First-principles data

formula	case	theory	remark	O-O distance at the transition state, a bond that the reaction breaks [Å]	ν_imag of the transition state (lower bound) [cm^-1]
Si(111), with one H on each top Si atom	etch step H2O2(g) → OH (on its neighbour Si) + OH (on the site's own Si), with the surface's Si-Si (the named bond) parted, which frees SiF3(OH) (the first reaction of H2O2 near the Si-Si back bond of (*Si)SiF3; once the site has reacted with 2 HF), 1.15 nm² cell	r2SCAN+rVV10	-	1.70	573
Si0.5Ge0.5(100)-(2×1) surface, each dimer atom capped by one H	etch step H2O2(g) → H2O (near the surface, with no covalent bond to it) + O (on its neighbour Si and a further Si), with the surface's Si-Si parted (the first reaction of H2O2 near the Ge-Si back bond of (*Si)2(*SiH)GeH), at a site where one Si atom starts bonded to Si at 2.35, Ge at 2.38, Ge at 2.40, Ge at 2.41 Å, 1.22 nm² cell	r2SCAN+rVV10	one random arrangement of the alloy	1.70	385